Simulation summary

With r²SCAN, we obtain for Hf3Ru4In (space group Im-3m) a rigidity modulus of 102 GPa and a Young modulus of 263 GPa. Calculations on SrHf2N3 (space group P-3m1) with r²SCAN yield a density of 10.15 g/cm3, an E_compound − E_competing phases of -7 meV atom⁻¹, a crystal binding energy relative to isolated atoms of 6.54 eV per atom and a density of states at the Fermi level of 0.21 per eV per atom. Calculations on Rb3PdNb4(PO4)8 (space group P1) with HSE06 (remark: the magnetic order is undecided) yield a magnetic moment of 0.02 μ_B/atom. With r²SCAN, we obtain for a neutral vacancy on the oxygen sublattice (VO) in Y2Ti3O9 (space group Pnma) (O-rich) a ΔE_f of 5.16 eV. With r²SCAN, we obtain for the (10-1) facet of Y3SnSe2 (space group C2/c) a non-dissociative NH3 adsorption energy with the r2SCAN functional of -1.05 eV. With PBEsol, we obtain for Zr4BN3 (space group Pm-3m) a rigidity modulus of 158 GPa and a Young modulus of 390 GPa. With r²SCAN, we obtain for the (110) surface of SmPt3B (space group P4mm) an E_surf of 1.59 J/m². With r²SCAN, we obtain for Zr5NbC6 (space group C2/m) an elongation of the crystal's equilibrium form of 1, a Wulff shape flatness of 1, a fractional area of the dominant set of symmetry-equivalent faces on the Wulff polyhedron of 67 %, an area-averaged γ of the equilibrium crystal shape (ECS) of 1.62 J/m², a formation energy at a particle size of 5 nm of -0.765 eV per atom and a particle sphericity from the Wulff construction of 0.81. With r²SCAN+rVV10, we obtain for the (-111) facet of C4P2F12 (space group P-1) an E_surf of 0.10 J/m². Calculations on InAsO3 (space group R3m) with r²SCAN yield a calculated band gap of 3.37 eV. Calculations on AsO2 (space group Pnma) with r²SCAN+rVV10 yield a density of 4.42 g/cm3, an E_compound − E_competing phases of -6 meV atom⁻¹ and a crystal binding energy relative to isolated atoms of 4.20 eV per atom. With r²SCAN, we obtain for Zr5Sn3 (space group P6_3/mcm) a cell volume per atom of 22.8 Å³ per atom.